SrTiO₃ (perovskite, 4 f.u. cell, 3 Ba in place of Sr), lowest arrangement found, (111) film at 0% biaxial strain, space group Pm, pseudocubic axes a ≤ b ≤ c by PBEsol on r2SCAN+rVV10 geometries (remark: not checked against measurements; for one orientation of the dopants) → a-axis Born effective charge averaged over the Ti atoms 6.55 e, average Ti Born charge Z* parallel to b 6.35 e, average dynamical effective charge of titanium in the c direction 6.35 e, a-axis Born effective charge averaged over the O atoms -3.09 e, average O Born charge Z* parallel to b -3.03 e, average dynamical effective charge of oxygen in the c direction -3.03 e
indium gallium oxide (amorphous, 1 In per 1 Ga), O atom (of a hydroxyl; neighbours Ga at 1.90 Å (which has 4 O), In at 2.28 Å (6 O), In at 2.56 Å (7 O); H at 0.979 Å; 0.98 Å from the defect) at interstitial H (charge +1; as a hydroxyl; nearest metals Ga at 2.4 Å, In at 2.7 Å, Ga at 3.0 Å, Ga at 3.0 Å and In at 3.1 Å), broadening of 1 eV, energy axis shifted so the ZnO peak matches experiment by LAK with a full core hole on r2SCAN geometries (remark: such values missed their lab check; a learned potential made the glass) → O K-edge onset energy (σ = 0.25 Mb) 533.69 eV, O K-edge absorption centroid position in the 528–548 eV window 539.37 eV, energy of the 1st of 3 peaks in the oxygen K-edge X-ray absorption spectrum 536.4 eV, absorption peak position E_peak at the O K edge (peak 2 of 3) 538.5 eV, energy of the 3rd of 3 peaks in the O K-edge XAS spectrum 542.1 eV
gas-phase dissociative attachment (e + Mn(OH)₂ → OH + Mn(OH)⁻) by CCSD(T)//ωB97X-D3(BJ) (remark: not checked against measurements) → thermodynamic threshold energy at 0 K 3.43 eV
aqueous cleavage of the Si-O bond of SiF2-O in the ring SiF2O(SiH2O) (a cluster model of strained SiO2) by water, associative route in pure H₂O, 3 explicit waters in addition to the reactants by B3LYP-D4/C-PCM (remark: this method missed its lab check; rough, as its top isn't a saddle) → free energy rise between the two structures that determine the ωB97M-V barrier (25 °C) 21.7 kJ mol⁻¹
P42/nmc tetragonal HfO₂ containing 6.25% cerium on the metal sites, in-plane lattice fixed to the polar phase's (111) plane at 0% biaxial strain, most stable orientation of this phase, one Hf₃₀Ce₂O₆₄ special quasirandom structure by PBEsol (remark: not checked against measurements) → average ion-clamped dielectric constant ε∞ 5.37
α-cristobalite SiO2(101) with 2.4 OSiMe3 and 2.4 OH per nm², C atom (in C3H9Si; bonded to 3 H and Si; one of 3 alike) of the adsorbed product of the step O-H* + SiMe3(NMe2) → O-SiMe3* + HNMe2, coverage 0.61 per nm² by r2SCAN+rVV10 (remark: one of several forms of this termination; the product may have lower forms) → C–H bond length 1.09 Å, C–Si bond length 1.86 Å, vertical distance above the highest heavy atom of the adsorbate-free surface -0.9 Å
methyl-terminated OSG (SiCOH) with Me/Si ≈ 0.67 (Si₂₇C₁₈O₄₅H₅₄ cell), reaction Si-CH3 + HF → Si-F + CH4 of one molecule with one Si-CH3 bond, a single 1.83 Å bond, picked for its low TS energy, between the attacked Si (bound to 3 O, 1 C) and the leaving C (bound to 3 H, 1 Si, angles to the bond 110°, 111°, 113°) by r2SCAN on r2SCAN+rVV10 geometries (remark: not checked against measurements; the glass is a bond-switching model) → E(pre-reaction complex) − E(empty glass) − E(free molecule) -0.33 eV
a single In adatom on Si(100)-(2×1), with one H on each dimer atom, unreacted with the surface by rev-vdW-DF2 (remark: the same calculation in r2SCAN+rVV10 missed its lab check) → adatom adsorption energy vs. free atom, sign chosen so that positive means bound 1.10 eV
NO on clean Ti(0001), molecular adsorption, coverage 0.84 nm⁻² by r2SCAN+rVV10 (remark: the slab's magnetism is unchecked; the slab's magnetism is probably much exaggerated; at best metastable, as a reacted form is lower in r2SCAN+rVV10; some Bader basins are ill defined) → sum of the net atomic Bader charges over the adsorbate -1.77 e
monoclinic hafnium oxide (P2₁/c), Ru replacing Hf, most stable geometry for each charge state by HSE06 (remark: the supercell may bias an open shell's anisotropy; not checked against measurements) → ΔE^f (q = 0, hydrostatic, ΔV/V0 = -1.5%) -44 meV, ΔE^f (q = 0, hydrostatic, ΔV/V0 = +1.5%) 51 meV, strain-induced shift in formation energy under -2% in-plane biaxial strain on (001), charge state q = 0 -234 meV, strain-induced shift in formation energy under +2% in-plane biaxial strain on (001), charge state q = 0 188 meV, change in defect formation energy at -1% strain under uniaxial stress along [100], charge state 0 -13 meV, change in defect formation energy at +1% strain under uniaxial stress along [100], charge state 0 13 meV
the reaction CFO* → CF* + O* on Cu(111) by RPBE//rev-vdW-DF2 → activation energy from the adsorbed reactant 2.41 eV
amorphous oxide with a metal composition of In:Ga:Zn = 5:1:3, O atom (neighbours Zn at 1.95 Å (which has 4 O), In at 2.14 Å (6 O), In at 2.17 Å (5 O), In at 2.19 Å (6 O); 2.89 Å from the defect) at an O vacancy holding two H (charge 0; as two H on metals; the missing O was bonded to 2 In and 1 Zn; nearest metals In at 2.1 Å, In at 2.1 Å, Zn at 2.2 Å, In at 3.2 Å and Zn at 3.2 Å) by LAK ΔSCF on r2SCAN geometries (remark: not checked against measurements; a learned potential made the glass) → O 1s core-level binding energy shift relative to the O average in the defect-free film -0.12 eV
single gas-phase pair of neutral Ru and Te atoms, lowest-energy state found, zero impact parameter, as a function of c.m. collision energy by scalar-relativistic ωB97M-V (remark: not checked against measurements) → r_min(E = 1000 eV) 0.712 Å, r_min(E = 3000 eV) 0.513 Å
La₂Zn₁₇ (R3̄m), DFT-r2SCAN optimised crystal structure by r2SCAN + spin-orbit coupling → average Fermi velocity 7.28 ×10⁵ m/s
dissociation of adsorbed RuO₂ into adsorbed RuO and O on Ru(101̄1) by harmonic transition-state theory on rev-vdW-DF2 (remark: this method missed its lab check on barriers) → log10 kf(200 °C) in s⁻¹ 6.1, log10 kf(300 °C) in s⁻¹ 7.4, log10 kf(400 °C) in s⁻¹ 8.4, log10 of the reverse rate coefficient in s⁻¹ per surface site at 300 °C, for unit coverages of the reacting species 6.4, base-10 logarithm of the reactive sticking coefficient at 300 °C 0.0
the gas-phase dissociative ionization e⁻ + Co(allyl)(CO)3 → Co(allyl)(CO)2⁺ + CO + 2 e⁻ by PBE0-D3(BJ)//ωB97X-D3(BJ) (remark: not checked against measurements; the double hybrid and the other functionals disagree) → thermodynamic threshold energy at 0 K 7.83 eV